Relaxed structures from a DFT study of these cases:
- an N vacancy with added O near the interface of SiO2 on GaN(1-100)
- an N vacancy near the interface of SiO2 on GaN(1-100)

They can include metastable forms and reference structures, such as a clean host or a free molecule. Learned potentials proposed many of the starting structures, and made any amorphous part.

A periodic cell (Ga80H4N79O71Si35, net moment 1 μB), relaxed in r2SCAN:
269
Lattice="12.7344 0 0 0 10.3688 0 -0.7418 0.9081 25.2844" pbc="T T T"
N 10.897 4.703 0.424
Ga 10.913 2.73 0.593
N 4.579 4.844 0.619
Ga 10.939 7.935 0.641
Ga 1.4 8.043 0.609
N 10.861 9.889 0.635
N 1.474 10.033 0.595
Ga 1.411 2.796 0.676
N 7.718 4.611 0.696
N 1.401 4.749 0.662
Ga 7.751 8.017 0.68
Ga 4.602 2.887 0.794
Ga 4.558 8.064 0.798
N 4.631 10.018 0.819
Ga 7.742 2.7 0.941
N 7.708 9.986 0.894
Ga 12.528 0.238 1.488
Ga 9.342 5.364 1.546
Ga 12.489 5.425 1.469
N 12.521 2.188 1.567
Ga 6.176 5.43 1.645
Ga 2.974 5.482 1.588
N 9.35 7.312 1.62
N 12.553 7.376 1.582
Ga 9.357 0.211 1.715
Ga 2.995 0.285 1.685
N 2.99 2.236 1.674
N 9.415 2.155 1.722
N 2.929 7.423 1.669
N 6.171 7.373 1.671
Ga 6.159 0.269 1.828
N 6.121 2.207 1.824
N 12.513 4.786 3.344
Ga 12.519 2.824 3.408
N 2.98 4.812 3.427
N 9.356 4.775 3.415
Ga 12.537 8.009 3.417
N 12.535 9.972 3.366
Ga 9.382 2.823 3.516
Ga 2.976 2.857 3.495
N 6.163 4.803 3.484
Ga 2.951 8.027 3.496
Ga 6.173 8.002 3.508
Ga 9.36 7.972 3.457
N 9.361 9.929 3.517
N 2.975 9.984 3.492
Ga 6.16 2.855 3.598
N 6.16 9.951 3.6
Ga 1.36 5.431 4.331
Ga 10.954 5.421 4.341
Ga 7.781 0.23 4.445
Ga 10.972 0.224 4.373
Ga 1.359 0.251 4.362
Ga 4.551 0.251 4.446
N 1.365 2.207 4.37
N 4.547 2.204 4.447
N 7.785 2.189 4.441
N 10.972 2.181 4.405
Ga 4.559 5.445 4.389
Ga 7.778 5.424 4.384
N 1.362 7.382 4.401
N 4.556 7.389 4.406
N 7.772 7.368 4.412
N 10.964 7.37 4.382
Ga 1.37 2.837 6.209
Ga 10.95 2.832 6.231
N 1.371 4.793 6.183
N 4.577 4.797 6.226
N 7.774 4.787 6.225
N 10.944 4.787 6.193
Ga 1.376 8.019 6.237
Ga 4.569 8.021 6.244
Ga 7.77 8.013 6.249
Ga 10.96 8.01 6.226
N 1.373 9.975 6.203
N 10.957 9.964 6.216
Ga 4.565 2.845 6.262
Ga 7.778 2.834 6.264
N 4.557 9.971 6.261
N 7.77 9.964 6.268
N -0.206 2.193 7.15
N 2.961 2.198 7.13
Ga -0.21 5.429 7.138
Ga 2.966 5.433 7.115
Ga 6.18 5.431 7.145
Ga 9.366 5.424 7.15
Ga 2.956 10.615 7.143
Ga 6.16 10.611 7.15
N 6.173 2.199 7.157
N 9.367 2.195 7.179
N -0.196 7.379 7.192
N 2.974 7.384 7.155
N 6.164 7.381 7.163
N 9.371 7.376 7.153
Ga -0.201 10.605 7.151
Ga 9.373 10.608 7.153
N 2.976 4.79 8.945
Ga -0.218 2.838 8.975
Ga 2.973 2.836 8.951
Ga 6.179 2.846 8.985
Ga 9.354 2.837 9.018
N -0.216 4.797 8.985
N 6.191 4.799 8.988
N 9.363 4.786 8.993
Ga -0.182 8.01 9.049
Ga 2.99 8.03 8.994
Ga 6.165 8.019 9.005
Ga 9.375 8.022 8.985
N -0.205 9.961 8.984
N 2.963 9.975 8.97
N 6.152 9.968 8.97
N 9.359 9.978 8.986
N 1.381 2.171 9.841
N 4.577 2.189 9.853
N 10.944 2.198 9.94
Ga 4.573 5.442 9.858
Ga 7.787 5.412 9.944
Ga 10.933 5.427 9.948
Ga 1.393 5.452 9.874
N 7.781 7.365 9.884
Ga 1.381 10.581 9.917
Ga 4.555 10.599 9.887
Ga 7.739 10.629 9.864
Ga 10.953 10.605 9.912
N 7.751 2.218 9.951
N 1.45 7.398 9.979
N 4.562 7.392 9.955
N 10.938 7.38 9.955
Ga 1.395 2.843 11.621
Ga 4.565 2.848 11.652
N 1.402 4.798 11.674
N 4.579 4.805 11.663
Ga 7.788 8.035 11.678
N 4.525 9.965 11.705
N 7.711 9.979 11.657
N 10.946 9.951 11.738
Ga 7.726 2.849 11.813
Ga 10.949 2.845 11.776
N 7.813 4.794 11.815
N 10.902 4.799 11.803
Ga 4.577 8.031 11.814
Ga 10.949 8.006 11.806
N 1.378 9.935 11.75
Ga 1.498 8.018 11.874
O -0.118 7.212 12.411
N 2.968 2.226 12.517
N -0.15 2.133 12.611
N 9.346 2.154 12.637
Ga 2.996 5.409 12.631
Ga 6.155 5.383 12.647
N 6.232 7.338 12.604
Ga 9.31 10.592 12.573
N 6.101 2.148 12.715
Ga -0.178 5.329 12.665
Ga -0.207 10.514 12.722
Ga 2.964 10.617 12.709
Ga 6.128 10.552 12.652
N 9.335 7.451 12.768
Ga 9.366 5.46 12.863
N 3.067 7.375 13.063
H 9.372 2.408 13.627
O 2.921 4.465 14.148
Si 0.055 2.777 14.232
Si 2.915 2.875 14.157
O -0.151 4.367 14.213
O 6.011 4.419 14.182
Si 6.272 7.97 14.25
O 5.987 9.541 14.169
O 8.999 9.849 14.174
H 2.858 10.283 14.182
Si 5.775 2.846 14.323
O -0.297 9.583 14.312
Si 9.092 8.265 14.368
O 9.54 5.096 14.645
O 1.525 2.322 14.779
O 4.291 2.36 14.819
Si 11.844 8.164 14.8
O 5.107 7.064 14.916
Si 3.541 7.505 14.869
O 7.704 7.627 14.929
O 11.666 1.955 15.054
O 6.703 2.171 15.423
O 10.316 8.03 15.385
O 3.639 8.941 15.669
O 2.707 6.513 15.836
O -0.046 7.425 15.952
Si 9.422 4.732 16.209
O 7.96 4.138 16.521
Si 11.401 2.292 16.611
O 10.445 3.56 16.645
Si 7.3 2.713 16.819
O 8.247 1.467 17.146
O 0.087 2.668 17.27
O 9.677 5.881 17.316
Si 3.862 9.192 17.275
O 10.784 1.03 17.406
Si 2.715 6.462 17.476
Si 0.024 7.656 17.557
O 2.761 10.323 17.649
O 0.334 9.242 17.688
O 3.602 7.733 17.946
O 1.207 6.652 18.03
O 5.254 9.652 17.994
O 6.312 2.99 18.051
O 3.369 5.13 18.113
Si 9.364 1.042 18.19
O 11.442 7.374 18.424
Si 1.436 10.045 18.539
Si 10.095 6.536 18.725
Si 0.437 2.541 18.841
O 9.056 9.963 18.761
O 0.876 1.031 19.171
O 1.597 3.563 19.168
O 8.867 7.456 19.224
O 9.385 2.177 19.349
O 4.117 2.823 19.286
Si 3.092 4.063 19.312
Si 5.703 2.592 19.483
Si 5.613 9.88 19.589
O 11.9 2.958 19.721
O 1.845 9.033 19.701
O 6.018 1.055 19.815
Si 8.539 8.898 19.849
O 10.425 5.555 19.99
O 6.927 9.029 20.042
Si 10.586 2.36 20.423
O 4.313 9.59 20.535
O 6.309 3.455 20.721
O 3.211 4.683 20.789
O 10.949 0.881 20.929
O 3.318 7.243 20.879
Si 2.927 8.789 20.85
O 8.167 5.276 21.203
O 5.516 5.895 21.226
O 9.416 9.115 21.213
Si 9.763 5.02 21.372
O 10.081 3.434 21.513
Si 6.668 4.795 21.549
Si 3.913 5.917 21.512
O 12.064 8.959 21.785
Si 10.727 9.898 21.786
O 2.074 9.129 22.17
O 10.365 5.71 22.743
Si 0.587 9.271 22.799
O 3.5 5.818 23.088
O 0.325 10.861 23.115
O 6.639 4.673 23.174
O 10.541 10.432 23.295
O 2.641 0.898 23.835
O 8.224 11.047 23.812
O 8.272 6.573 23.926
O 5.441 11.082 23.88
Si 9.878 6.45 24.11
O 5.639 6.842 24.141
Si 6.891 5.849 24.25
O 0.545 8.412 24.164
Si 9.757 1.039 24.276
Si 1.105 1.286 24.254
O 10.103 2.603 24.362
O 0.792 2.85 24.357
Si 4.045 6.637 24.359
O 10.428 7.92 24.357
Si 6.875 1.176 24.537
Si 4.042 1.31 24.493
O 4.089 2.905 24.535
O 3.477 8.116 24.512
H 7.081 8.731 24.457
O 6.98 2.748 24.659
H 0.689 6.001 24.982

A periodic cell (Ga80H4N79O71Si35, charge +1), relaxed in HSE06:
269
Lattice="12.7344 0 0 0 10.3688 0 -0.7418 0.9081 25.2844" pbc="T T T"
N 10.898 4.698 0.426
Ga 10.909 2.724 0.597
N 4.577 4.83 0.636
Ga 1.397 8.041 0.606
N 1.466 10.031 0.608
Ga 1.408 2.79 0.69
N 7.718 4.606 0.705
N 1.399 4.742 0.677
Ga 10.937 7.931 0.655
Ga 7.741 8.013 0.7
N 10.856 9.885 0.652
Ga 4.596 2.873 0.805
Ga 4.554 8.05 0.804
N 4.624 10.005 0.834
Ga 7.734 2.692 0.942
N 7.7 9.981 0.911
Ga 12.523 0.235 1.496
Ga 9.342 5.359 1.544
Ga 12.486 5.421 1.471
N 12.514 2.184 1.579
Ga 2.972 5.476 1.594
N 9.347 7.308 1.631
N 12.554 7.373 1.593
Ga 9.35 0.208 1.722
Ga 2.989 0.277 1.692
N 2.985 2.228 1.69
N 9.407 2.152 1.729
Ga 6.173 5.42 1.651
N 2.923 7.417 1.677
N 6.161 7.364 1.69
Ga 6.15 0.263 1.837
N 6.116 2.201 1.838
Ga 12.514 2.821 3.414
N 2.975 4.808 3.44
N 9.352 4.772 3.424
N 12.509 4.784 3.355
Ga 12.536 8.005 3.423
N 12.531 9.97 3.38
Ga 9.375 2.819 3.519
Ga 2.971 2.851 3.503
N 6.157 4.799 3.499
Ga 2.945 8.022 3.5
Ga 6.161 7.996 3.521
Ga 9.355 7.968 3.463
N 9.355 9.926 3.529
N 2.969 9.979 3.505
Ga 6.153 2.849 3.606
N 6.152 9.945 3.615
Ga 1.356 5.427 4.336
Ga 10.95 5.417 4.342
Ga 1.356 0.248 4.367
Ga 7.774 0.226 4.449
Ga 10.966 0.222 4.376
N 1.36 2.204 4.384
N 10.965 2.179 4.415
Ga 4.551 5.44 4.398
Ga 7.773 5.419 4.387
N 1.359 7.378 4.418
N 4.543 7.385 4.429
N 7.767 7.364 4.423
N 10.962 7.367 4.393
Ga 4.544 0.245 4.455
N 4.541 2.2 4.463
N 7.779 2.185 4.452
Ga 1.367 2.837 6.214
Ga 10.945 2.83 6.232
N 1.367 4.793 6.198
N 4.562 4.796 6.245
N 7.766 4.786 6.237
N 10.942 4.787 6.205
Ga 1.374 8.02 6.244
Ga 7.761 8.01 6.249
Ga 10.961 8.01 6.227
N 1.372 9.975 6.218
N 10.955 9.963 6.228
Ga 4.557 2.842 6.27
Ga 7.77 2.831 6.267
Ga 4.551 8.018 6.261
N 4.55 9.968 6.279
N 7.764 9.961 6.28
Ga 2.954 5.432 7.133
Ga 6.169 5.428 7.146
Ga 9.361 5.42 7.147
Ga 12.522 5.428 7.141
Ga -0.203 10.609 7.148
Ga 9.367 10.608 7.15
N -0.211 2.195 7.161
N 2.953 2.198 7.151
N 6.167 2.197 7.168
N 9.362 2.195 7.187
N -0.194 7.381 7.213
N 2.954 7.386 7.206
N 6.152 7.379 7.168
N 9.371 7.373 7.156
Ga 2.952 10.613 7.154
Ga 6.155 10.609 7.157
Ga -0.219 2.841 8.976
Ga 2.967 2.841 8.964
Ga 6.169 2.843 8.988
Ga 9.344 2.838 9.015
N -0.216 4.8 8.998
N 2.956 4.801 8.978
N 6.174 4.797 8.996
N 9.359 4.79 9.002
Ga -0.174 8.028 9.047
Ga 2.971 8.031 9.043
Ga 6.148 8.02 8.994
Ga 9.363 8.022 8.967
N -0.201 9.972 8.995
N 2.96 9.973 8.994
N 6.151 9.969 8.988
N 9.359 9.975 8.994
N 1.373 2.187 9.867
N 4.569 2.192 9.87
N 10.938 2.211 9.947
Ga 4.563 5.442 9.871
Ga 7.771 5.409 9.931
Ga 10.933 5.41 9.943
Ga 1.375 5.453 9.903
N 7.77 7.365 9.862
Ga 1.385 10.594 9.921
Ga 4.557 10.601 9.902
Ga 7.741 10.63 9.871
Ga 10.949 10.625 9.894
N 7.745 2.216 9.955
N 4.554 7.395 9.979
N 10.963 7.368 9.953
N 1.403 7.402 10.096
Ga 1.385 2.867 11.64
Ga 7.758 8.044 11.638
Ga 4.562 2.851 11.665
N 4.563 4.809 11.679
N 1.361 4.85 11.728
Ga 10.848 8.058 11.71
N 4.536 9.965 11.727
N 7.728 9.987 11.677
N 10.951 9.966 11.729
Ga 7.713 2.839 11.81
Ga 10.941 2.846 11.779
N 7.791 4.782 11.798
N 10.91 4.813 11.814
Ga 4.599 8.033 11.832
N 1.391 9.939 11.758
Ga 1.542 8.048 11.963
N 2.956 2.236 12.523
N -0.158 2.15 12.62
N 9.341 2.16 12.647
N 6.253 7.336 12.608
Ga 9.315 10.602 12.604
N 6.096 2.147 12.725
Ga -0.211 5.28 12.75
Ga 2.999 5.406 12.66
Ga 6.15 5.377 12.652
N 9.317 7.425 12.652
Ga -0.193 10.551 12.683
Ga 2.979 10.633 12.725
Ga 6.137 10.557 12.666
Ga 9.33 5.435 12.823
O -0.255 7.283 12.985
N 3.09 7.373 13.096
H 9.367 2.434 13.63
Si 2.9 2.865 14.17
O 2.867 4.449 14.158
O 5.986 4.412 14.178
O -0.189 9.549 14.218
O 6.101 9.541 14.182
O 9.191 9.777 14.194
H 2.879 10.274 14.2
Si 0.046 2.74 14.265
Si 5.763 2.843 14.335
O -0.188 4.324 14.277
Si 6.369 7.972 14.253
Si 9.21 8.187 14.258
O 9.462 5.059 14.596
Si 12.141 8.059 14.559
O 1.519 2.288 14.786
O 4.278 2.358 14.816
O 5.204 7.076 14.923
Si 3.632 7.49 14.901
O 7.827 7.608 14.884
O 10.603 7.736 14.921
O 11.668 1.888 15.058
O 6.672 2.159 15.441
O 3.698 8.921 15.685
O 2.847 6.45 15.839
O 0.158 7.343 15.764
Si 9.356 4.709 16.167
O 7.894 4.143 16.506
Si 11.357 2.276 16.599
O 10.373 3.519 16.552
Si 7.267 2.711 16.837
O 8.245 1.492 17.151
O 0.015 2.716 17.268
O 9.629 5.86 17.261
Si 3.905 9.16 17.3
O 10.762 1.014 17.396
Si 0.109 7.56 17.398
Si 2.799 6.399 17.477
O 0.424 9.135 17.562
O 2.799 10.286 17.652
O 1.257 6.558 17.932
O 3.637 7.696 17.953
O 5.292 9.62 18.01
O 6.297 2.969 18.08
O 3.432 5.079 18.142
Si 9.358 1.079 18.204
O 11.489 7.276 18.193
Si 1.446 9.972 18.484
Si 10.121 6.536 18.64
Si 0.437 2.492 18.812
O 9.017 10.03 18.808
O 0.801 0.946 19.049
O 1.667 3.436 19.091
O 8.947 7.521 19.133
O 9.44 2.245 19.319
Si 3.111 4.022 19.342
O 4.17 2.821 19.414
Si 5.752 2.563 19.538
Si 5.635 9.85 19.609
O 1.847 8.989 19.674
O 6.057 1.019 19.833
O 11.971 2.93 19.773
Si 8.554 8.903 19.848
O 10.438 5.608 19.947
O 6.94 8.978 20.053
Si 10.61 2.393 20.433
O 4.31 9.58 20.518
O 6.416 3.408 20.752
O 3.103 4.704 20.794
Si 2.923 8.783 20.843
O 3.343 7.25 20.93
O 10.892 0.908 20.96
O 8.171 5.328 21.163
O 5.477 5.796 21.226
O 9.427 9.097 21.212
Si 9.769 5.078 21.335
O 10.1 3.498 21.484
Si 3.882 5.886 21.532
Si 6.701 4.781 21.551
O 12.06 8.988 21.781
Si 10.714 9.909 21.798
O 2.059 9.163 22.14
O 10.349 5.756 22.721
Si 0.583 9.293 22.794
O 3.489 5.785 23.109
O 0.314 10.876 23.124
O 6.715 4.679 23.174
O 10.524 10.42 23.311
O 8.214 11.037 23.838
O 2.631 0.887 23.857
O 5.429 11.065 23.899
O 8.277 6.607 23.963
Si 9.882 6.46 24.112
O 5.633 6.811 24.14
O 0.559 8.432 24.155
Si 9.746 1.03 24.292
Si 1.099 1.286 24.268
Si 6.906 5.853 24.258
O 10.092 2.591 24.375
O 0.791 2.847 24.375
Si 4.042 6.612 24.37
O 10.451 7.914 24.383
Si 4.033 1.296 24.508
O 3.478 8.088 24.528
H 7.04 8.725 24.471
Si 6.862 1.163 24.551
O 4.078 2.888 24.553
O 6.951 2.735 24.668
H 0.689 5.985 24.995

A periodic cell (Ga80H4N79O71Si35, charge -1), relaxed in HSE06:
269
Lattice="12.7344 0 0 0 10.3688 0 -0.7418 0.9081 25.2844" pbc="T T T"
N 10.884 4.712 0.414
Ga 10.897 2.737 0.586
N 4.567 4.853 0.632
Ga 10.924 7.943 0.638
Ga 1.386 8.056 0.609
N 10.846 9.897 0.63
N 1.46 10.047 0.592
Ga 1.396 2.807 0.676
N 7.703 4.623 0.695
N 1.388 4.759 0.662
Ga 7.726 8.029 0.676
Ga 4.586 2.896 0.797
Ga 4.542 8.075 0.796
N 4.615 10.029 0.811
Ga 7.724 2.708 0.929
N 7.689 9.999 0.887
Ga 12.513 0.25 1.485
Ga 9.327 5.375 1.539
Ga 12.475 5.434 1.466
N 12.504 2.2 1.56
Ga 2.958 5.493 1.592
N 9.328 7.323 1.6
N 12.539 7.387 1.573
Ga 9.338 0.224 1.704
Ga 2.982 0.297 1.682
N 2.974 2.247 1.669
N 9.395 2.168 1.71
Ga 6.161 5.441 1.651
N 2.915 7.435 1.662
N 6.149 7.384 1.665
Ga 6.14 0.282 1.821
N 6.106 2.22 1.819
N 12.493 4.797 3.336
Ga 12.5 2.834 3.405
N 2.961 4.821 3.423
N 9.331 4.786 3.404
Ga 9.327 7.983 3.439
Ga 12.519 8.018 3.408
N 12.517 9.983 3.355
Ga 9.357 2.834 3.508
Ga 2.957 2.866 3.494
N 6.138 4.813 3.482
Ga 2.933 8.037 3.49
Ga 6.139 8.013 3.502
N 9.334 9.941 3.501
N 2.957 9.995 3.482
Ga 6.137 2.865 3.597
N 6.132 9.962 3.587
Ga 1.342 5.439 4.331
Ga 10.93 5.43 4.332
N 10.935 7.379 4.34
Ga 7.751 0.241 4.434
Ga 10.947 0.236 4.357
Ga 1.343 0.26 4.356
Ga 4.529 0.259 4.449
N 1.347 2.216 4.36
N 4.526 2.214 4.443
N 7.761 2.2 4.429
N 10.949 2.193 4.387
Ga 7.752 5.433 4.383
Ga 4.535 5.453 4.397
N 1.347 7.39 4.381
N 4.528 7.399 4.406
N 7.737 7.377 4.383
Ga 1.355 2.844 6.207
Ga 10.925 2.842 6.219
N 1.356 4.798 6.174
N 4.546 4.803 6.226
N 7.74 4.795 6.217
N 10.918 4.796 6.176
Ga 1.365 8.025 6.222
Ga 7.713 8.022 6.222
Ga 10.918 8.019 6.182
N 1.359 9.982 6.187
N 7.728 9.974 6.246
N 10.926 9.975 6.186
Ga 4.54 2.85 6.267
Ga 7.746 2.844 6.26
Ga 4.529 8.025 6.257
N 4.533 9.976 6.255
N 2.939 2.198 7.13
N 12.506 2.203 7.125
Ga 2.94 5.44 7.138
Ga 9.338 5.435 7.139
Ga 12.503 5.433 7.123
N 9.316 7.382 7.071
N 12.505 7.381 7.097
Ga 9.335 10.622 7.122
Ga 12.509 10.616 7.12
N 6.147 2.204 7.154
N 9.34 2.208 7.155
Ga 6.146 5.436 7.154
N 2.942 7.392 7.178
N 6.123 7.388 7.159
Ga 2.937 10.611 7.155
Ga 6.131 10.613 7.162
Ga -0.247 8.008 8.933
Ga 9.294 8.033 8.898
N -0.234 9.972 8.934
N 9.315 9.994 8.937
Ga 2.958 2.833 8.963
Ga 6.149 2.845 8.993
Ga -0.232 2.852 8.957
Ga 9.323 2.855 9.002
N -0.231 4.798 8.959
N 2.953 4.788 8.958
N 6.155 4.798 8.985
N 9.337 4.796 8.978
Ga 6.102 8.017 9.02
N 2.947 9.967 8.974
N 6.126 9.969 8.978
Ga 2.942 8.019 9.062
N 10.855 7.368 9.742
N 1.355 2.183 9.834
N 7.733 7.374 9.838
Ga 10.914 10.654 9.84
N 4.556 2.173 9.863
N 7.73 2.221 9.939
N 10.922 2.243 9.904
Ga 1.36 5.435 9.899
Ga 4.542 5.435 9.9
Ga 7.757 5.422 9.927
Ga 10.926 5.44 9.928
N 1.336 7.368 9.916
Ga 1.354 10.586 9.893
Ga 4.535 10.576 9.927
Ga 7.723 10.632 9.869
N 4.527 7.386 10.011
Ga 1.403 2.845 11.63
Ga 7.821 8.042 11.634
Ga 11.028 8.093 11.555
N 10.878 10.068 11.636
Ga 4.549 2.832 11.673
N 1.412 4.814 11.713
N 4.576 4.78 11.69
Ga 0.723 8.056 11.688
N 1.35 9.911 11.688
N 4.541 9.926 11.741
N 7.725 9.991 11.668
Ga 7.714 2.856 11.804
Ga 10.955 2.853 11.763
N 7.814 4.795 11.785
N 10.978 4.824 11.807
Ga 4.595 7.985 11.938
N 2.955 2.154 12.504
N 9.437 7.446 12.543
N -0.159 2.112 12.595
N 9.337 2.191 12.637
N 6.347 7.334 12.649
Ga -0.246 10.507 12.627
Ga 9.316 10.622 12.578
N 6.106 2.137 12.723
Ga 6.165 5.392 12.653
Ga 3.021 5.453 12.744
Ga 2.917 10.5 12.697
Ga 6.135 10.534 12.669
Ga -0.117 5.243 12.826
Ga 9.393 5.473 12.78
N 3.435 7.246 13.294
O 0.358 6.942 13.456
H 9.358 2.49 13.612
Si 2.892 2.786 14.142
O -0.136 9.438 14.123
Si 0.055 2.637 14.246
O 2.803 4.364 14.157
O 5.966 4.413 14.175
Si 9.424 8.165 14.162
O 6.25 9.545 14.198
O 9.412 9.76 14.156
H 2.857 10.195 14.187
Si 5.761 2.841 14.32
O -0.229 4.201 14.307
Si 6.547 7.974 14.291
O 9.414 5.03 14.568
Si -0.37 7.93 14.586
O 1.527 2.178 14.772
O 4.288 2.322 14.801
O 8.043 7.633 14.841
O 10.783 7.59 14.8
Si 3.886 7.406 14.971
O 11.703 1.773 15.073
O 5.494 7.115 15.154
O 6.69 2.213 15.453
O 3.84 8.882 15.731
O 3.067 6.408 15.965
O 0.235 7.451 15.98
Si 9.377 4.712 16.14
O 10.356 3.473 16.485
Si 11.368 2.256 16.571
O 7.92 4.186 16.598
Si 7.269 2.748 16.853
O 8.236 1.516 17.182
O 9.751 5.845 17.244
O 0.001 2.747 17.266
Si 3.979 9.183 17.316
O 10.777 1.024 17.425
Si 2.912 6.456 17.577
Si 0.181 7.629 17.569
O 2.837 10.297 17.624
O 0.395 9.219 17.774
O 6.273 2.957 18.094
O 1.379 6.656 18.072
O 3.729 7.763 18.067
O 5.332 9.694 18.074
Si 9.366 1.089 18.204
O 3.546 5.15 18.286
O 11.564 7.261 18.349
Si 1.522 10.066 18.531
Si 10.168 6.515 18.647
Si 0.458 2.578 18.799
O 9.04 10.029 18.798
O 0.941 1.076 19.08
O 1.644 3.591 19.061
O 8.979 7.503 19.12
O 9.447 2.237 19.344
O 4.128 2.783 19.424
Si 3.125 4.041 19.386
Si 5.722 2.559 19.547
O 1.945 9.134 19.749
Si 5.683 9.859 19.666
O 11.985 2.963 19.781
Si 8.601 8.892 19.831
O 6.066 1.038 19.918
O 10.42 5.564 19.956
O 6.997 8.986 20.08
Si 10.634 2.393 20.432
O 4.41 9.528 20.633
O 6.358 3.442 20.754
O 10.952 0.907 20.945
O 3.134 4.64 20.88
O 3.288 7.22 20.923
Si 2.984 8.787 20.898
O 8.161 5.309 21.181
O 5.471 5.844 21.243
O 9.484 9.088 21.191
Si 9.759 5.051 21.345
O 10.106 3.474 21.505
Si 6.675 4.8 21.556
Si 3.872 5.885 21.55
O -0.636 8.983 21.782
Si 10.757 9.912 21.783
O 2.108 9.134 22.204
O 10.339 5.745 22.724
Si 0.614 9.284 22.804
O 3.478 5.805 23.128
O 0.329 10.869 23.116
O 6.68 4.694 23.178
O 10.529 10.437 23.289
O 2.63 0.927 23.836
O 8.211 11.052 23.814
O 8.263 6.613 23.944
O 5.425 11.096 23.876
Si 9.867 6.467 24.105
O 5.625 6.839 24.136
O 0.549 8.427 24.164
Si 9.744 1.041 24.272
Si 1.095 1.302 24.258
Si 6.889 5.871 24.256
O 10.087 2.603 24.359
O 0.773 2.861 24.357
Si 4.036 6.639 24.378
O 10.431 7.926 24.36
H 7.025 8.755 24.444
Si 6.86 1.182 24.532
Si 4.031 1.326 24.493
O 4.081 2.918 24.54
O 3.475 8.116 24.518
O 6.961 2.752 24.651
H 0.678 6.01 24.984
